Simulation summary

Crystal, System, Theory, Remark, Result
"AlCl3 adsorbed on hydroxylated monoclinic HfO2(-111), with 2.3 terminal OH, 2.3 bridging OH and 2.3 H2O per nm²", "coverage 0.76 per nm², intact", RPA+rSE@PBEsol//r²SCAN+rVV10, "not checked against measurements; counts from the monomer, though the vapour can be largely dimers; a bond of the surface opens", "adsorption energy, defined as E(adsorbate/surface) − E(surface) − E(free adsorbate) -2.81 eV"
Al(dmap)(CH3)2 adsorbed on Cu(111), dmap: 1-dimethylamino-2-propoxide, RPBE//rev-vdW-DF2, the same calculation in rev-vdW-DF2 missed its lab check, energy of adsorption (negative = exothermic) 0.46 eV; E_f [Al(s)/CH4(g)/H2O(g)/NH3(g)/H2(g) references] 6.27 eV
CH3C(CH3)NH adsorbate on Mo(111), -, optB88-vdW//rev-vdW-DF2, the same calculation in rev-vdW-DF2 missed its lab check, "energy of adsorption (negative = exothermic) -2.06 eV; formation energy relative to CH4(g), NH3(g) and H2(g) 1.03 eV"
SiHMe3 adsorbed on bare Ru(0001), "coverage 0.99 per nm², intact", rev-vdW-DF2, "the same calculation in r2SCAN+rVV10 missed its lab check; at best metastable, as a reacted form is lower in r2SCAN+rVV10", "adsorption energy, defined as E(adsorbate/surface) − E(surface) − E(free adsorbate) -0.42 eV"
Sn(NMe2)4 adsorbed on amorphous SiO2 with 4.1 OH per nm², "coverage 0.69 per nm², intact", HSE06-D3//r²SCAN+rVV10, "the same calculation in r2SCAN+rVV10 missed its lab check; one small patch, and a learned potential made the glass; the surface is metastable, as it has a lower form; at best metastable, as a reacted form is lower in r2SCAN+rVV10", "adsorption energy, defined as E(adsorbate/surface) − E(surface) − E(free adsorbate) -1.62 eV"
Mo(CO)6 adsorbed on the clean Pt(111) surface, molecularly adsorbed at 0.94 per nm², r²SCAN+rVV10, "this method missed its lab check; the program warned about an electronic state; at best metastable, as a reacted form is lower in r2SCAN+rVV10", "adsorption energy, defined as E(adsorbate/surface) − E(surface) − E(free adsorbate) -2.95 eV"
"HfCl4 on Si(100)(2×1) with a single NH2 and a single H on each dimer, the NH2 groups aligned on one side of the row", molecularly adsorbed at 0.85 per nm², RPBE-D3//r²SCAN+rVV10, not checked against measurements, "adsorption energy, defined as E(adsorbate/surface) − E(surface) − E(free adsorbate) -1.55 eV"
"atomic H adsorbed on fluorinated monoclinic ZrO2(-111), with 18.0 F per nm²", at an adsorbate coverage of 0.75 per square nanometre, ωB97M-V//r²SCAN+rVV10, "not checked against measurements; the surface is metastable, as it has a lower form; a bond of the surface opens", "adsorption energy, defined as E(adsorbate/surface) − E(surface) − E(free adsorbate) -0.91 eV; adsorption energy using one-half the total energy of free H2 as the zero 1.44 eV"
HCOOH adsorbed on the Rh(111) surface precovered with 4.0 × 10^14 CH3C/cm², 1.01 nm² surface supercell, optB88-vdW//rev-vdW-DF2, the same calculation in rev-vdW-DF2 missed its lab check on clean surfaces, energy of adsorption (negative = exothermic) -0.81 eV
CF on Ir(111) bearing a (2×2) quarter layer of O at fcc sites, molecularly adsorbed at 0.98 per nm², r²SCAN+rVV10, "not checked against measurements; at best metastable, as a reacted form is lower in r2SCAN+rVV10; a bond of the surface opens", "adsorption energy, defined as E(adsorbate/surface) − E(surface) − E(free adsorbate) -5.55 eV"
Al(CH3)2Cl adsorbed on Al-terminated θ-CuAl2(001) precovered with 21.9 Cu per nm², 1.46 nm² cell, optB88-vdW//rev-vdW-DF2, the same calculation in rev-vdW-DF2 missed its lab check on clean surfaces; the surface itself rearranges; the layer rearranges into a lower form than its reference; an adsorbed state may be short-lived; it may split as it lands; the layer has a lower arrangement that the search missed; the layer is metastable, energy of adsorption (negative = exothermic) -1.65 eV; change in E_ads with respect to the pristine surface (positive = less strongly bound) -0.26 eV
"GaEt3 adsorbed on hydroxylated anatase TiO2(001), with 4.7 terminal OH per nm²", molecularly adsorbed at 0.78 per nm², rev-vdW-DF2//r²SCAN+rVV10, not checked against measurements; the real surface's reconstruction is left out, "adsorption energy, defined as E(adsorbate/surface) − E(surface) − E(free adsorbate) -0.80 eV"
HNMe2 adsorbed on β-Si3N4(0001) with 6.0 OH and 6.0 NH per nm², molecularly adsorbed at 0.67 per nm², RPBE-D3//r²SCAN+rVV10, "not checked against measurements; the surface is metastable, as it has a lower form", "adsorption energy, defined as E(adsorbate/surface) − E(surface) − E(free adsorbate) -0.81 eV"
atomic H adsorbed on the clean GaAs(110) surface, at an adsorbate coverage of 0.74 per square nanometre, ωB97M-V//r²SCAN+rVV10, the same calculation in r2SCAN+rVV10 missed its lab check, "adsorption energy, defined as E(adsorbate/surface) − E(surface) − E(free adsorbate) -1.56 eV; adsorption energy using one-half the total energy of free H2 as the zero 0.79 eV"
octafluorocyclobutane adsorbed on bare bixbyite Y2O3(111), molecularly adsorbed at 0.52 per nm², r²SCAN+rVV10, not checked against measurements, "adsorption energy, defined as E(adsorbate/surface) − E(surface) − E(free adsorbate) -0.70 eV"
"ZnMe2 adsorbed on fluorinated α-Al2O3(0001), with 15.3 bridging F per nm²", molecularly adsorbed at 0.73 per nm², r²SCAN+rVV10, not checked against measurements, "adsorption energy, defined as E(adsorbate/surface) − E(surface) − E(free adsorbate) -0.30 eV"
"GaCl3 adsorbed on bare Ge(100), with buckled dimers (p(2×2))", "coverage 0.78 per nm², intact", RPBE-D3//r²SCAN+rVV10, "the same calculation in r2SCAN+rVV10 missed its lab check; counts from the monomer, though the vapour can be largely dimers", "adsorption energy, defined as E(adsorbate/surface) − E(surface) − E(free adsorbate) -1.78 eV"
"(benzene)(1,3-cyclohexadiene)ruthenium adsorbed on Si0.5Ge0.5(100)-(2×1), with one H on each dimer atom", molecularly adsorbed at 0.82 per nm², RPBE-D3//r²SCAN+rVV10, "not checked against measurements; one random arrangement of the alloy; at best metastable, as a reacted form is lower in r2SCAN+rVV10", "adsorption energy, defined as E(adsorbate/surface) − E(surface) − E(free adsorbate) -0.57 eV"
"HfCl4/GaN(10-10)-(NH2,H) with one NH2 on every top Ga and one H on every top N", molecularly adsorbed at 1.01 per nm², ωB97M-V//r²SCAN+rVV10, not checked against measurements, "adsorption energy, defined as E(adsorbate/surface) − E(surface) − E(free adsorbate) -2.62 eV"
"atomic S adsorbed on bare cubic TaN(100), distorted", at an adsorbate coverage of 0.65 per square nanometre, rev-vdW-DF2, "the same calculation in r2SCAN+rVV10 missed its lab check; the thin slab distorts; the surface is metastable, as it has a lower form", "adsorption energy, defined as E(adsorbate/surface) − E(surface) − E(free adsorbate) -4.92 eV"
TiI3 adsorbed on N/Ti-terminated TiN(100), -, rev-vdW-DF2, this method missed its lab check, "energy of adsorption (negative = exothermic) -3.56 eV; formation energy relative to Ti(s), HI(g) and H2(g) -5.95 eV"
"HCHO–TiSi2(131) adsorption system (Strukturbericht C54 substrate, Si/Ti termination, Miller indices in the a < b < c setting)", -, optB88-vdW//rev-vdW-DF2, the same calculation in rev-vdW-DF2 missed its lab check, "energy of adsorption (negative = exothermic) -2.35 eV; formation energy relative to CH4(g), H2O(g) and H2(g) -0.08 eV"
BMe3 adsorbed on bare NiAl(110), molecularly adsorbed at 1.08 per nm², r²SCAN+rVV10, this method missed its lab check, "adsorption energy, defined as E(adsorbate/surface) − E(surface) − E(free adsorbate) -0.36 eV"
N2O on clean Cu2O(111), molecularly adsorbed at 0.81 per nm², HSE06-D3//r²SCAN+rVV10, "distant slab atoms move, so it may depend on the cell's size; the surface is metastable, as it has a lower form", "adsorption energy, defined as E(adsorbate/surface) − E(surface) − E(free adsorbate) -0.71 eV"
H2S on clean In0.5Ga0.5As(110), molecularly adsorbed at 0.69 per nm², HSE06-D3//r²SCAN+rVV10, the same calculation in r2SCAN+rVV10 missed its lab check; the alloy is an ordered stand-in, "adsorption energy, defined as E(adsorbate/surface) − E(surface) − E(free adsorbate) -0.92 eV"
CH3Cl on a ScSi(010) surface terminated by both Sc and Si atoms (indexed with c < a < b), -, r²SCAN+rVV10//rev-vdW-DF2, the same calculation in rev-vdW-DF2 missed its lab check; the program warned about an electronic state, "energy of adsorption (negative = exothermic) -0.66 eV; formation energy relative to CH4(g), HCl(g) and H2(g) 0.28 eV"
H2O2 on clean AlN(10-10), molecularly adsorbed at 1.08 per nm², rev-vdW-DF2//r²SCAN+rVV10, "not checked against measurements; at best metastable, as a reacted form is lower in r2SCAN+rVV10", "adsorption energy, defined as E(adsorbate/surface) − E(surface) − E(free adsorbate) -1.72 eV"
"H2O2 adsorbed on fluorinated β-Ga2O3(010), with 2.9 terminal F and 8.7 bridging F per nm²", "coverage 0.73 per nm², intact", HSE06-D3//r²SCAN+rVV10, "not checked against measurements; the surface is metastable, as it has a lower form; a bond of the surface opens", "adsorption energy, defined as E(adsorbate/surface) − E(surface) − E(free adsorbate) -1.41 eV"
"SiH3(NMe2) adsorbed on a free monolayer of MoS2, with one top S in 16 missing", molecularly adsorbed at 0.72 per nm², rev-vdW-DF2//r²SCAN+rVV10, not checked against measurements, "adsorption energy, defined as E(adsorbate/surface) − E(surface) − E(free adsorbate) -0.47 eV"
O2 adsorbed on W(110), -, r²SCAN+rVV10//rev-vdW-DF2, "the same calculation in rev-vdW-DF2 missed its lab check; some starts fell apart, so it may be short-lived", energy of adsorption (negative = exothermic) -1.41 eV; energy of formation from H2O(g) and H2(g) 3.56 eV
"XeF2 over hydroxylated h-La2O3(0001) (hexagonal, 10.0 OH per nm²)", molecularly adsorbed at 0.83 per nm², ωB97M-V//r²SCAN+rVV10, "not checked against measurements; one of several forms of this termination; the surface is metastable, as it has a lower form; at best metastable, as a reacted form is lower in r2SCAN+rVV10", "adsorption energy, defined as E(adsorbate/surface) − E(surface) − E(free adsorbate) -0.46 eV"